Computed values

Q: What does HSE06 hybrid DFT give for Mo2 S3 Te1 (Pmc2_1, No. 26)?
A: The computed band gap is 1.22 eV.

Task: estimate the DFT (PBEsol) result for Na substituting for Zr in ZrB2 (P-3m1) (1 in 18).
Answer: density of states within about 0.4 eV of the Fermi level 0.115 states/eV per atom

Task: estimate the DFT (PBEsol) result for Mg1 Ni1 Zr1 (P-62m, No. 189).
Answer: energy of formation -0.19 eV per atom

Task: estimate the DFT (PBEsol) result for Te1 Ti2 (I4/mmm, No. 139).
Answer: density of states within about 0.4 eV of the Fermi level 0.881 states/eV per atom

Q: What does HSE06 hybrid DFT give for La substituting for Sr in Sr2Pt3Sn (R-3m) (1 in 8)?
A: The density of states within about 0.4 eV of the Fermi level is 0.389 states/eV per atom.

Task: estimate the HSEsol result for Cl6 Ir1 Na1 Rb2(11-20) surface (P-3m1, No. 164) (film 10.5 angstroms in thickness).
Answer: computed smallest direct gap 3.280 eV

Task: estimate the r2SCAN+D4 result for Cd2 S3 Zn1 (Pmn2_1, No. 31).
Answer: volume 23.0 Å³ per atom

Q: What does BLYP give for Ag6 Cu1 Pd5 Sn4 (Fmm2, No. 42)?
A: The density of states within about 0.4 eV of the Fermi level is 0.363 states/eV per atom.

Q: What does r2SCAN meta-GGA give for Pb_Ge in Ba1 Ge1 Pd1 Si2 (I4mm, No. 107) (substituted fraction x = 1/5)?
A: The lattice constant a is 4.499 Å, the lattice constant c is 10.47 Å, the mean distance from the doped site to its 5 nearest neighbours is 2.902 Å and the change in volume per atom is 2.600 %.

Task: estimate the r2SCAN meta-GGA result for Pt1 Y5 Zn4(110) surface (P4/mmm, No. 123) (film 7.5 angstroms in thickness).
Answer: mean distance to the nearest neighbour 2.986 Å, distance between the film's outermost nuclei 5.033 Å and shortest distance between two atoms 2.832 Å

Task: estimate the DFT (PBEsol) result for Au7 Cd1 Ga2 In1 (C2, No. 5).
Answer: energy of formation -0.14 eV per atom

Task: estimate the DFT-LDA result for Ca2 O5 W1(001) surface (C2, No. 5) (film 21.5 angstroms in thickness).
Answer: electron affinity 2.14 eV

Q: What does r2SCAN meta-GGA give for neutral Vac_Ni (12-fold site) in Ni3 Y1 Zn2 (Cmmm, No. 65) (supercell size: 36 atoms)?
A: The density of states within about 0.4 eV of the Fermi level is 0.602 states/eV per atom.

Q: What does DFT (PBEsol) give for Cd1 Ga1 N1 O1 (Pca2_1, No. 29)?
A: The lowest optical phonon at the zone centre (negative if imaginary) is 70.74 cm⁻¹.

Task: estimate the HSE06 hybrid DFT result for clinopyroxene manganese metagermanate(001) surface (film 5.2 angstroms in thickness) (remark: not the ground state).
Answer: ionization potential 6.18 eV

Task: estimate the r2SCAN+SOC result for Al1 Pd2 Pt1(101) surface (I4/mcm, No. 140) (film 8.9 angstroms in thickness).
Answer: density of states within about 0.2 eV of the Fermi level 0.570 states/eV per atom